Computed values

rhombohedral HfZrNi<sub>2</sub>Sn<sub>2</sub> (R3m) (under biaxial strain of +1.5% in the (11-20) plane) was studied in PBE, where its energy relative to the unstrained structure equals 6.189 meV atom⁻¹ and its mean in-plane stress σ<sub>∥</sub> (positive = tensile) equals 3.429 GPa.
L10 MnGa (without spin polarization) was studied in PBEsol, where its DOS within ~0.4 eV of E<sub>F</sub> equals 1.711 states/eV per atom and its energy relative to the FM-initialized state equals 425.9 meV per Mn atom.
orthorhombic SnSi<sub>2</sub>Ge<sub>3</sub> (Imm2) was studied in SevenNet-0 (machine-learned potential), where its incompressibility equals 56 GPa.
Within PBE, TiTaSiGe (Pmmm) (-1% uniaxial strain along [100]) is found to have a unit-cell edge length a of 3.579 angstrom, a unit cell dimension b of 4.669 angstrom, a cell length c of 7.621 angstrom, a volumetric mass density of 8.593 g/cm3, a mean distance to the closest neighbouring atom of 2.599 angstrom and a minimum distance from Ge to its nearest neighbors of 2.582 angstrom.